{"compound": "reaction Rh(cod)(Cp)* → Rh(cyclo[CCHCHCHCH])(cod)* + H* on Rh(111)", "system": "cod: 1,5-cyclooctadiene", "method": "RPBE//rev-vdW-DF2", "TS energy vs. gas-phase reactant [eV]": 0.83}
{"compound": "the reaction Ru(EtCp)(dmpd)* → Ru(cyclo[C(CHCH3)CHCHCHCH])(dmpd)* + H* on Ru(0001) precovered with 10.1 H per nm²", "system": "1.59 nm² cell, dmpd: 2,4-dimethylpentadienyl", "method": "RPBE//rev-vdW-DF2", "remark": "the search may have missed a lower arrangement of the layer; any barrier to entering the layer is left out", "TS energy vs. gas-phase reactant [eV]": 1.63}
{"compound": "surface reaction POF₃_ads → PF₂O_ads + F_ads on single-crystal Ir(111)", "method": "RPBE//rev-vdW-DF2", "TS energy vs. gas-phase reactant [eV]": 0.96}
{"compound": "NH₃* dissociation to NH₂* and H* on the PhEt-covered Mo(110) surface (1.7 PhEt/nm²)", "system": "1.75 nm² cell, PhEt: ethylbenzene", "method": "rev-vdW-DF2", "remark": "this method missed its lab check on clean surfaces' barriers; the search may have missed a lower arrangement of the layer; any barrier to entering the layer is left out", "TS energy vs. gas-phase reactant [eV]": -0.16}